With GGA-PBEsol, we obtain for MoW2 in Immm a formation energy per atom of 0.38 eV atom⁻¹.
With r²SCAN, we obtain for TiNbC2 in R-3m a formation energy per atom of -0.91 eV atom⁻¹.
Calculations on TiMoN in I41md with GGA-PBEsol yield a formation energy per atom of -0.96 eV atom⁻¹.
As measured, MgB2 (P6/mmm) has a formation enthalpy of -13.3 kcal/mol (298 K). Calculations on AlB2-type magnesium diboride with GGA-PBEsol yield a formation energy per atom of -0.14 eV atom⁻¹.
Calculations on NbRh in P6₃/mmc, #194 with PW91 yield a formation energy per atom of -0.06 eV atom⁻¹.
With r²SCAN, we obtain for TaVN₂ in P6̄m2, #187 a formation energy per atom of -1.20 eV atom⁻¹.
When ZnSe (F-43m) is measured, the formation enthalpy is -159.1 kJ/mol (298 K). Calculations on 2H-zinc monoselenide with GGA-PBEsol yield a formation energy per atom of -0.66 eV atom⁻¹.
Calculations on VNbCN in Pmm2 with r²SCAN yield a formation energy per atom of -0.74 eV atom⁻¹.
Calculations on MoPd₃ in I4/mmm, #139 with r²SCAN yield a formation energy per atom of -0.04 eV atom⁻¹.
With GGA-PBEsol, we obtain for WMoC2 in Imm2 a formation energy per atom of -0.24 eV atom⁻¹.
Measurements on Rb2SiF6 (Fm-3m) find a formation enthalpy of -678.4 kcal/mol (298 K). Calculations on rubidium silicofluoride in Fm3̄m, #225 with LDA yield a formation energy per atom of -3.53 eV atom⁻¹.
With PET-OMAD-S (machine-learned potential), we obtain for CdZn2Se2Te in P3m1 a formation energy per atom of -0.53 eV atom⁻¹.
With GGA-PBE, we obtain for ordered TaGe₀.₅Si₁.₅ in P4mm, #99 a formation energy per atom of -0.33 eV atom⁻¹.
With RPBE, we obtain for TaNbN in P3m1, #156 a formation energy per atom of -0.72 eV atom⁻¹.
Calculations on IrPtAl₂ in P4/mmm, #123 with RPBE yield a formation energy per atom of -0.93 eV atom⁻¹.
With GGA-PBEsol, we obtain for ZrVC₂ in P4/mmm, #123 a formation energy per atom of -0.51 eV atom⁻¹.
Calculations on TiZr2N3 in I4/mmm with GGA-PBEsol yield a formation energy per atom of -1.91 eV atom⁻¹.
Calculations on CuAu-ordered Ga₀.₅Al₀.₅N with LDA (remark: doubtful: it includes the strain energy of another functional's geometry) yield a formation energy per atom of -1.28 eV atom⁻¹.
Calculations on AlZrCN in R3m with r²SCAN yield a formation energy per atom of -0.93 eV atom⁻¹.
With GGA-PBEsol, we obtain for Al2NP in R3m a formation energy per atom of -0.70 eV atom⁻¹.
Calculations on IrAgCu2 in P4/mmm with GGA-PBEsol yield a formation energy per atom of 0.18 eV atom⁻¹.
Calculations on PtCu₂Al in Fm3̄m, #225 with r²SCAN yield a formation energy per atom of -0.38 eV atom⁻¹.
With GGA-PBEsol, we obtain for AuAg₂In in P3̄m1, #164 a formation energy per atom of 0.01 eV atom⁻¹.
Calculations on Cu₂AgSn in P6̄m2, #187 with r2SCAN+rVV10+SOC yield a formation energy per atom of 0.22 eV atom⁻¹.